Computed values

Calculations on a monolayer of In2SeTe2 adopting the α-In2Se3 structure, layer sequence Te–In–Te–In–Se from top to bottom (reaction coordinate s = path length over all atoms, coherent switching at fixed lattice starting with the fourfold metal below and sixfold above, polar form: fourfold metal below) with r2SCAN+rVV10 (remark: not checked against measurements; rough, as the gap is nearly or fully closed) yield an electrostatic potential step ΔV at path length s = 5.27 Å (upper minus lower vacuum) of 1.36 V.